Simulation summary

AgCu (#123), -1% strain applied along the [100] axis | r2SCAN | DOS within ~0.2 eV of EF 0.273 states/eV per atom | total energy per atom referenced to zero strain 0.406 meV per atom | uniaxial normal stress (compression negative) -0.800 GPa
LuInSc2Tl4Se8 (#12), at 1 gigapascals | r2SCAN | longest Se bond length in the first coordination shell 2.797 Å | relative volume variation -2.035 %
CdPb4Te2Se3 (#8) | GFN1-xTB (tight binding) (remark: without LO-TO splitting) | highest Γ-point phonon frequency 168 cm⁻¹
Ni2MnFe (Pmm2) | PBEsol | DOS within ~0.4 eV of EF 1.214 states/eV per atom | spin polarization near the Fermi level 20.73 % | highest zone-center phonon frequency of the computed cell 309.4 cm⁻¹ | maximum local spin moment 2.510 μB | energy relative to the Pmmm ordering 57.49 meV per atom
K2PbCl4 (#12), +0.8% (001) biaxial strain | PBEsol | total energy per atom referenced to zero strain 0.070 meV per atom | mean biaxial stress (tension positive) 0.209 GPa
ordered GaP0.5As0.5 (#166) | GFN1-xTB (tight binding) | elastic stiffness c44 29.29 GPa | Poisson's ratio νH in the Hill approximation 0.274 | empirically predicted hardness HV 4.297 GPa | polycrystalline P-wave velocity 4.679 km s⁻¹ | polycrystalline shear wave velocity 2.611 km s⁻¹ | elastic-constant Debye temperature TD 298.4 K
ordered In0.5Al0.5BN2 (#121) | HSE06 | calculated bandgap energy 4.20 eV
Nb5Se4 (#87), (110) in-plane biaxial strain of +3%, no out-of-plane cell relaxation | MACE-MPA-0 (machine-learned potential) | total energy per atom referenced to zero strain 25.47 meV per atom | mean biaxial stress (tension positive) 6.647 GPa